Computed values

Task: estimate the transition-state theory on rev-vdW-DF2//r2SCAN+rVV10 result for the reaction GeH3CH3(g) → GeH2CH3* + H* (dissociative adsorption; GeH2CH3 goes to the Si rest atom and H to the Si adatom) at an adatom and the nearest rest atom (bare Si and bare Si) on clean Si(111)-(2×2) adatom reconstruction (1.54 nm² slab cell) (remark: r2SCAN+rVV10 missed its lab check on barriers).
Answer: lg(r/s⁻¹) per free surface site, gas → TS, 1 Torr, 400 °C -1.1, lg(r/s⁻¹) per free surface site, gas → TS, 1 Torr, 600 °C -0.3, lg(r/s⁻¹) per free surface site, gas → TS, 1 Torr, 800 °C 0.2, lg(r/s⁻¹) per free surface site, gas → TS, 1 Torr, 1000 °C 0.6, base-10 logarithm of the rate constant (s⁻¹) at 400 °C, with the adsorbed state as the initial state 6.6 and base-10 logarithm of the rate constant (s⁻¹) at 600 °C, with the adsorbed state as the initial state 7.7

Q: What does transition-state theory on RPBE//r2SCAN+rVV10 give for the reaction O-SiMe2Cl* + H2O → O-SiMe2(OH)* + HCl (co-reactant's ligand exchange; following O-H* + SiMe2Cl2 → O-SiMe2Cl* + HCl; the grafted Si is bonded to one O of the surface) on amorphous SiO2 with 4.1 OH per nm² (1.45 nm² cell) (remark: r2SCAN+rVV10 missed its lab check on barriers; one patch of a glass that a learned potential made)?
A: The log_10 r for barrier crossing from the gas phase (r in s⁻¹ per unoccupied site, p = 1 Torr, T = 100 °C) is -13.5, the log_10 r for barrier crossing from the gas phase (r in s⁻¹ per unoccupied site, p = 1 Torr, T = 200 °C) is -10.5, the log_10 r for barrier crossing from the gas phase (r in s⁻¹ per unoccupied site, p = 1 Torr, T = 300 °C) is -8.6, the log_10 r for barrier crossing from the gas phase (r in s⁻¹ per unoccupied site, p = 1 Torr, T = 400 °C) is -7.2, the log_10 k(100 °C) for barrier crossing by the adsorbed reactant (k in s⁻¹) is -7.0 and the log_10 k(200 °C) for barrier crossing by the adsorbed reactant (k in s⁻¹) is -3.5.